crystal	case	theory	remark	result
Cl_i in a-In-Ga-O (In:Ga = 1:5)	average over sites	r2SCAN + transition-state theory	a learned potential made the glass; not checked against measurements; a lower hop is often missed; one hop doesn't show how mobile it is	log₁₀(k/s⁻¹) for the lowest-barrier Cl hop to another site, q = -1, 100 °C -3.7; log₁₀(k/s⁻¹) for the lowest-barrier Cl hop to another site, q = -1, 250 °C 1.1; log₁₀(k/s⁻¹) for the lowest-barrier Cl hop to another site, q = -1, 400 °C 3.7
oxygen vacancy in amorphous indium–gallium–zinc oxide (In:Ga:Zn atomic ratio 1:4:1)	average over sites	HISS + transition-state theory with r2SCAN prefactors	a learned potential made the glass; not checked against measurements	log10 vacancy hopping rate [s⁻¹], lowest-E$_a$ jump, charge +2, 100 °C 3.1; log10 vacancy hopping rate [s⁻¹], lowest-E$_a$ jump, charge +2, 250 °C 6.0
chlorine substituting for oxygen in amorphous indium gallium zinc oxide (In:Ga:Zn = 5:1:3)	average over sites	HISS + transition-state theory with r2SCAN prefactors	a learned potential made the glass; not checked against measurements; a lower hop is often missed; one hop doesn't show how mobile it is	log₁₀(k/s⁻¹) for the lowest-barrier Cl hop to another site, q = +1, 100 °C -4.4; log₁₀(k/s⁻¹) for the lowest-barrier Cl hop to another site, q = +1, 250 °C 0.6; log₁₀(k/s⁻¹) for the lowest-barrier Cl hop to another site, q = +1, 400 °C 3.3
interstitial H in amorphous In-Zn oxide (In:Zn = 1:5)	mean over sites	HSE06 (relaxed in HSE06) + transition-state theory with r2SCAN prefactors	a learned potential made the glass; not checked against measurements; only 8 of 24 sites gave a value; a larger cell would probably lower r2SCAN's barrier at most sites	log10 rate constant (s⁻¹) at 100 °C for transfer of H from metal to oxygen forming OH, lowest-barrier path, charge state -1 -0.4
O vacancy in low-density a-InGaZnO$_4$ (density 4.75 g/cm³)	average over sites	HSE06 + transition-state theory with r2SCAN prefactors	a learned potential made the glass; not checked against measurements	log10 vacancy hopping rate [s⁻¹], lowest-E$_a$ jump, charge +2, 100 °C 2.8; log10 vacancy hopping rate [s⁻¹], lowest-E$_a$ jump, charge +2, 250 °C 5.7; log10 vacancy hopping rate [s⁻¹], lowest-E$_a$ jump, charge +2, 400 °C 7.2
missing oxygen atom in amorphous In-W oxide with an In-to-W atomic ratio of 14:1	average over sites	r2SCAN + transition-state theory	a learned potential made the glass; not checked against measurements; leaves out hops that are too fast for the theory, which lowers the mean	log10 vacancy hopping rate [s⁻¹], lowest-E$_a$ jump, charge +2, 100 °C 4.6; log10 vacancy hopping rate [s⁻¹], lowest-E$_a$ jump, charge +2, 250 °C 7.0; log10 vacancy hopping rate [s⁻¹], lowest-E$_a$ jump, charge +2, 400 °C 8.3
oxygen vacancy in amorphous indium–gallium–tin oxide (In:Ga:Sn atomic ratio 4:1:1)	average over sites	DD-PBE0 + transition-state theory with r2SCAN prefactors	a learned potential made the glass; not checked against measurements; only 6 of 24 sites gave a value; in r2SCAN it would probably ionise first at most sites; a larger cell would probably lower r2SCAN's barrier at some sites	log10 vacancy hopping rate [s⁻¹], lowest-E$_a$ jump, charge 0, 100 °C -10.1; log10 vacancy hopping rate [s⁻¹], lowest-E$_a$ jump, charge 0, 250 °C -3.5; log10 vacancy hopping rate [s⁻¹], lowest-E$_a$ jump, charge 0, 400 °C 0.2
H interstitial in amorphous In-Si-Zn-O (In:Si:Zn = 3:1:2)	average over sites	HSE06 (relaxed in HSE06) + transition-state theory with r2SCAN prefactors	a learned potential made the glass; not checked against measurements	lg(k/s⁻¹) of the lowest-barrier H⁺ hop to a different O at 100 °C, charge state +1 5.0; lg(k/s⁻¹) of the lowest-barrier H⁺ hop to a different O at 250 °C, charge state +1 7.3; lg(k/s⁻¹) of the lowest-barrier H⁺ hop to a different O at 400 °C, charge state +1 8.7
interstitial H in amorphous In-Sn-Zn oxide (In:Sn:Zn = 4:1:1)	mean over sites	DD-PBE0 + transition-state theory with r2SCAN prefactors	a learned potential made the glass; not checked against measurements; in r2SCAN it would probably ionise first at some sites; a larger cell would probably lower r2SCAN's barrier at some sites	order of magnitude (log10) of the per-second rate of the lowest-barrier H hop among the metals at 100 °C, charge state -1 3.4; order of magnitude (log10) of the per-second rate of the lowest-barrier H hop among the metals at 250 °C, charge state -1 6.2; order of magnitude (log10) of the per-second rate of the lowest-barrier H hop among the metals at 400 °C, charge state -1 7.8
H_i in a-In-Mg-O (In:Mg = 5:1)	average over sites	r2SCAN + transition-state theory	a learned potential made the glass; not checked against measurements; leaves out hops that are too fast for the theory, which lowers the mean	lg(k/s⁻¹) of the lowest-barrier H⁺ hop to a different O at 400 °C, charge state +1 9.1
oxygen vacancy in amorphous indium–aluminum–zinc oxide (In:Al:Zn atomic ratio 3:1:2)	average over sites	HSE06 + transition-state theory with r2SCAN prefactors	a learned potential made the glass; not checked against measurements	log10 vacancy hopping rate [s⁻¹], lowest-E$_a$ jump, charge +2, 100 °C 4.4; log10 vacancy hopping rate [s⁻¹], lowest-E$_a$ jump, charge +2, 250 °C 6.8